Simulation summary

crystal; case; theory; remark; C 1s core-level binding energy (CLBE, from the surface's pre-adsorption vacuum level, aligned to one measured peak) [eV]
Si(100)-(2×1), with one NH2 and one H on each dimer, and every NH2 on the same side of the row; "C atom (in C3H9Si; bonded to 3 H and Si; one of 3 alike) of the adsorbed product of the step N-H* + SiMe3(NMe2) → N-SiMe3* + HNMe2, coverage 0.85 per nm²"; PBEsol ΔSCF on r2SCAN+rVV10 geometries; "its lab check passed, but had no case like this; the product may have lower forms"; 288.78